Q: What does RPBE//rev-vdW-DF2 give for RuCl4 adsorbed on Ru(0001) precovered with 7.9 NH per nm² (1.02 nm² cell) (remark: the same calculation in rev-vdW-DF2 missed its lab check on clean surfaces; it may split as it lands)?
A: The change in adsorption energy from the clean surface (positive if weaker) is 1.86 eV.